Calculated properties

crystal, system, method, remark, E(adsorbed products) − E(separated reactants) [eV]
clean (10-10) surface of ruthenium, "reaction HfCl4 → HfCl3* + Cl*, 0.92 nm² supercell", optB88-vdW//r2SCAN+rVV10, not checked against measurements; its electronic state is in doubt; r2SCAN+rVV10's magnetism here may be an artefact, -3.69